Calculated properties

CaBi2O5 (Pbca) was studied in DFT-r2SCAN, where its formation energy equals -1.67 eV atom⁻¹.

Co4Pt5 (I4/mmm) was studied in DFT-r2SCAN, where its formation energy equals -0.10 eV atom⁻¹.

Within DFT-r2SCAN, CaTa2Ru3 (P4/mmm) is found to have a formation energy of -0.34 eV atom⁻¹.

ordered LaSe1.75S0.25 (P1) was studied in optB88-vdW, where its formation energy equals -1.88 eV atom⁻¹.